| formula | space group | system | theory | remark | result |
|---|---|---|---|---|---|
| zinc blende CdSe | - | Er$_\text{Cd}$, 1 out of 16 | DFT (PBEsol) | - | lattice constant a 6.114 Å; mean distance from the doped site to its 4 nearest neighbours 2.770 Å; change in volume per atom 1.598 % |
| hexagonal La$_{2}$NiPdPt$_{8}$ | P-6m2, hexagonal | - | r2SCAN-L | - | energy of formation -0.74 eV per atom |
| monoclinic AsCd$_{2}$Ge$_{2}$P$_{3}$ | C2, monoclinic | - | r2SCAN meta-GGA | - | bulk modulus 71 GPa |
| monoclinic Ba$_{3}$In$_{2}$Pd$_{7}$ | C2/m, monoclinic | Tl$_\text{In}$, 1 out of 6 | DFT (PBEsol) | - | substitution energy 0.62 eV |
| tetragonal CoGaMn(110) slab | I4mm, tetragonal | 6.3 Å thick film | HSEsol | doubtful: it includes the strain energy of another functional's geometry | surface energy 1.67 J/m² |
| L10 IrV | - | Zn$_\text{Ir}$, 1 out of 16 | MS-B86bl | doubtful: it includes the strain energy of another functional's geometry | substitution energy 0.79 eV |
| MgHgZn2S4 | R3m | (11-20) surface, 9.8 Å film | DFT-LDA | - | computed band gap 1.86 eV |
| tetragonal Ir$_{4}$Ni$_{5}$ | I4/mmm, tetragonal | Vac$_\text{Ir}^{0}$, nickel-rich, 27 atoms/cell | MS1 | doubtful: it includes the strain energy of another functional's geometry | defect formation energy 2.30 eV |
| trigonal Pt$_{4}$SSe$_{5}$Te$_{2}$ | P3m1, trigonal | Cl$_\text{Se}$ (site 1 of 5), 1 out of 15 | r2SCAN+SOC | doubtful: it includes the strain energy of another functional's geometry | substitution energy 0.38 eV |
| cubic HfMoNb$_{2}$ | F-43m, cubic | Sc$_\text{Hf}$, 1 out of 8 | r2SCAN meta-GGA | - | lattice constant a 6.613 Å; mean distance from the doped site to its 8 nearest neighbours 2.881 Å; change in volume per atom -0.003 % |
| tetragonal BaGe$_{3}$Mg$_{4}$ | P4/mmm, tetragonal | Ge$_\text{i}^{0}$, 32 atoms/cell | r2SCAN+SOC | - | density of states within about 0.4 eV of the Fermi level 0.185 states/eV per atom |
| tetragonal Fe$_{4}$Ge$_{2}$Y(100) slab | P4$_{2}$/mnm, tetragonal | 3.6 Å thick film | DFT (PBEsol) | - | density of states within about 0.2 eV of the Fermi level 0.720 states/eV per atom; spin polarisation near the Fermi level -6.01 %; largest spin moment on one atom 2.409 μB |
| MnFe7 | I4/mmm | (100) surface, 3.9 Å film | vdW-DF2 | doubtful | work function 4.62 eV |
| MgY2Au | - | (110) film, about 8 Å thick, with Hg for the outermost Au | HSE06 hybrid DFT | - | density of states within about 0.2 eV of the Fermi level 0.826 states/eV per atom |
| NbV3Te8 | R-3m | sheet, 1 layer | DFT-LDA | - | density of states within about 0.2 eV of the Fermi level 0.610 states/eV per atom; spin polarisation near the Fermi level 15.02 %; largest spin moment on one atom 1.009 μB |
| tetragonal Ba$_{2}$CuN$_{2}$(100) slab | I4/mmm, tetragonal | 6.0 Å thick film | HSE12s | doubtful: it includes the strain energy of another functional's geometry | surface energy 0.88 J/m² |
| BaPtP2 | P2/m | - | DFT (PBEsol) | - | density of states within about 0.4 eV of the Fermi level 0.132 states/eV per atom |
| 1T-NbS2 | P-3m1 | Ge substituting for Nb, 1 in 9 | HISS | - | density of states within about 0.4 eV of the Fermi level 0.353 states/eV per atom |
| MnFeAs | F-43m | (110) surface, 9.6 Å film | DFT (PBEsol) | doubtful | surface energy 1.89 J/m² |
| tetragonal InPtY$_{2}$(110) slab | P4/mmm, tetragonal | 12.5 Å thick film | rMS-RPBEl | - | work function 3.23 eV |
| InSiTe3 | P-31m | Lu substituting for In, 1 in 6 | rVV10 | - | computed gap between filled and empty levels 0.177 eV |
| monoclinic Ga$_{3}$Nb$_{4}$Ta | C2/c, monoclinic | Vac$_\text{Ta}^{0}$, 32 atoms/cell | MS-PBEl | - | density of states within about 0.4 eV of the Fermi level 0.657 states/eV per atom |
| tetragonal Ni$_{2}$P$_{2}$U | I4/mmm, tetragonal | Cu$_\text{Ni}$, 1 out of 10 | DFT (PBEsol) | doubtful | density of states within about 0.4 eV of the Fermi level 1.300 states/eV per atom; net spin moment of the cell 7.558 μB; largest spin moment on one atom 1.288 μB |
| trigonal Hf$_{6}$NO | P-31c, trigonal | - | DFT (PBEsol) | - | density of states within about 0.4 eV of the Fermi level 0.547 states/eV per atom |